First-principles data

Compound & Symmetry & Method & Coherence fraction κ$_C$/κ$_L$ at 300 K (r2SCAN+U, BTE) [%] & Mean phonon Γ/ω at 300 K (r2SCAN+U BTE) [%] \\
\hline
Cu6TiO8 & I422 & Boltzmann equation in r²SCAN+U & 6.47 & 2.43 \\
CoF$_2$ & P4$_2$/mnm & Boltzmann equation in r²SCAN+U & 3.12 & 2.36 \\